compound & space group & case & functional & remark & result \\
\hline
substitutional Cu on the Ni site in amorphous Ni50Ta50 & - & site-averaged & RPBE on r2SCAN geometries & not checked against measurements; a learned potential made the glass; only 2 sites gave a value & E_sub with μ_Cu and μ_Ni set to the bulk elements 0.63 eV \\
hydroxylated m-HfO2(-111) (2.3 terminal OH and 2.3 μ-OH per nm²) & - & band of the bend of OH bonded to two Hf (the higher in wavenumber of 2 such; one mode per cell) at the reacting site before the step O-H* + SiMe3Cl → O-SiMe3* + HCl, computational cell 1.3 nm² in area & PBEsol & such values missed their lab check in r2SCAN+rVV10 & harm. freq. 1147 cm⁻¹ \\
F on O's site in amorphous InGaZnO4 & - & at an O site originally bonded to Zn at 1.96 Å, In at 2.03 Å, In at 2.08 Å & HISS & a learned potential made the glass; not checked against measurements; one site in one model & energy of reaction of ½F2 with the oxygen vacancy of charge 0 to give a filled site of charge +1 (Fermi level at the bottom of the conduction band, negative if energetically favourable) -3.64 eV; energy of reaction of ½F2 with the oxygen vacancy of charge +2 to give a filled site of charge +1 (Fermi level at the bottom of the conduction band, negative if energetically favourable) -4.42 eV \\
reaction cyclo[CH2CH2CHCHCH]* → CpH* + H* on Si-terminated HfSi(210) (axes b < c < a) & - & - & harmonic transition-state theory on r2SCAN+rVV10//rev-vdW-DF2 & the same calculation in rev-vdW-DF2 missed its lab check on barriers & 200 °C forward rate constant, log10(k/s⁻¹) 6.7; 300 °C forward rate constant, log10(k/s⁻¹) 7.8; 400 °C forward rate constant, log10(k/s⁻¹) 8.6; log10 kb (s⁻¹ per site, unit coverages) at 300 °C 7.7 \\
a-Si3N4 with 4.3 NH2/nm² and 4.3 NH/nm² & - & tetrakis(tert-butoxo)hafnium adsorbed on a full inhibitor layer of acetylacetone (enol) (bound by Hacac + NH2* → C5H7O2* + NH3; 3.4 per nm²), less one molecule per cell,, 1.16 nm² of surface per supercell & optB88-vdW//r2SCAN+rVV10 & not checked against measurements; crowded by its periodic images; one patch of a glass that a learned potential made; the slab has a lower form & molecular ΔE_ads (negative for binding) -1.73 eV \\
decomposition of surface-bound Ti(CH3) to Ti* and CH3* on N/Ti-terminated TiN (100) & - & - & optB88-vdW//rev-vdW-DF2 & this method puts whole depositions too far uphill & reaction energy E_rxn, non-interacting separate adsorbates 0.88 eV \\
H/Ge(001)-(2×1), H-covered everywhere but the reaction site & - & reaction CH3* + H* → CH4(g) (recombinative desorption) at the two atoms of one dimer (Ge-CH3 and Ge-H), slab model with a 2.56 nm² lateral cell & transition-state theory on RPBE//r2SCAN+rVV10 & r2SCAN+rVV10 missed its lab check on barriers & log10[k(300 °C)/s⁻¹] -5.1; log10[k(400 °C)/s⁻¹] -2.3; log10[k(500 °C)/s⁻¹] -0.2 \\
bulk SnO2 (P42/mnm) in which W substitutes for 6.25 mol% of the Sn (dopant density 1.7×10²¹ cm⁻³) & - & periodic dopants in charge state q = 0, undoped lattice parameters from r2SCAN, w/o SOC & HSE06 on r2SCAN geometries & not checked against measurements; dopant states pin the Fermi level, so the carrier count is an estimate & calculated average position of the spin-majority impurity-derived gap band with respect to the valence band top 2.59 eV; calculated E_min − E_VBM for the majority-spin impurity band in the gap 2.46 eV; calculated majority-spin in-gap impurity band maximum above the valence band edge 2.66 eV; fractional occupancy f of the majority-spin impurity band within the gap 100 %; weight of the majority-spin in-gap impurity states on the W site 73 %; weight of the majority-spin in-gap impurity band on the neighbors of W 7 % \\
Al(Me-amd)Cl adsorbed on Al/Sc-terminated Al3Sc(111) & - & Me-amd: N,N'-dimethylacetamidinate & rev-vdW-DF2 & - & internal C-C bond length of the adsorbate 1.49 Å; intra-adsorbate Al–Cl bond length 2.24 Å \\
cubic Au3Cd & Pm-3m, cubic & - & PBEsol + Boltzmann transport & the same calculation in r2SCAN missed its lab check & phonon-limited electrical resistivity at 295 K 5.63 micro-ohm cm; phonon-limited electrical resistivity at 373 K 7.14 micro-ohm cm; phonon-limited electrical resistivity at 673 K 13.0 micro-ohm cm \\
Cs2AgAuCl6 & Fm-3m & r2SCAN structure & LAK & without dispersion, so weakly bound layers or chains may lie too far apart & G/A (ballistic) across (001) 0.176 ×10¹⁵ S/m²; G/A (ballistic) across (110) 0.200 ×10¹⁵ S/m²; G/A (ballistic) across (111) 0.200 ×10¹⁵ S/m² \\
clean ruthenium (0001) surface & - & NH3 adsorbed on a full inhibitor layer of bis(dimethylamino)dimethylsilane (bound by SiMe2(NMe2)2 → SiC6H17N2* + ½ H2; 1.9 per nm²), 1.57 nm² of surface per supercell & r2SCAN+rVV10 & the reference surface relaxed to a lower form & change in the cell's dipole moment on adsorption (positive if its positive end points outward) 0.17 e Å; adsorption-induced change in work function, ΔW -0.20 eV; zero-point correction to the adsorption energy, ΔE_ZPE 0.11 eV; entropy of adsorption in the harmonic approximation at 250 °C and 1 bar -149 J/(mol K) \\
amorphous In-Ga-Zn oxide (In:Ga:Zn = 1:2:1) & - & O atom (bonded to 1 In and 2 Ga at 1.85 to 2.19 Å), defect-free, quenched sample 3 & r2SCAN with semicore states & such values missed their lab check; a learned potential made the glass & ¹⁷O quadrupole coupling constant (C_Q) -4.75 MHz \\
m-O2Zr & - & V_Zr defect, -1 charge state, S = 1/2, symmetry close to C1 & HSE06 & the state is in doubt & spin population summed over all O atoms 1.00 electrons; spin population summed over all Zr atoms 0.00 electrons \\
Ti(N(CH3)2)2Cp adsorbed on Si-terminated C54-TiSi2(111) & - & - & rev-vdW-DF2 & - & total net Bader charge summed over the adsorbate atoms -0.39 e; work function change upon adsorption at one adsorbate per 1.82 nm² -1.00 eV; largest harmonic frequency of the adsorbed species 3156 cm⁻¹ \\
ZrF4 in its bulk form & C2/c & etch reaction ZrF4(s) + 4 H2(g) → ZrH4(g) + 4 HF(g) & ωB97M-V//r2SCAN+rVV10 & only r2SCAN+rVV10 has a lab check's verdict & net reaction energy per atom removed 11.80 eV \\